DFT results

According to r2SCAN, Pt4SiAs5Se2 in P2_1, #4 has an average volume per atom of 18 Å³ per atom.
At the HSE06 level, Zn3Ta2O8 in C2/c, #15 shows a magnetic moment per atom of 0.0 μB per atom.
At the r2SCAN level, Mn5Ga2Ge in P4/mmm, #123 shows a formation energy of -0.1 eV per atom.
At the r2SCAN level, Y3Zr3AuBi2 in P-62m (remark: the magnetic order is undecided) shows a magnetic moment per atom of 0.0 μB per atom.
According to r2SCAN, TcPt3 in Pm-3m has a formation energy of 0.0 eV per atom.
According to r2SCAN, the (114) surface of Nd3Cu4Ge4 in Immm has a vacuum work function of 3.8 eV.
At the r2SCAN+rVV10 level, the (011) Cs5RbPtTe2 surface in Amm2, #38 shows a surface energy γ of 0.3 J/m^2.
At the r2SCAN level, GeWSiN4 in R3m, #160 shows a density ρ of 7.29 g/cm^3, a ΔE vs. competing phases of 10 meV atom⁻¹ and a crystal binding energy relative to isolated atoms of 5.78 eV per atom.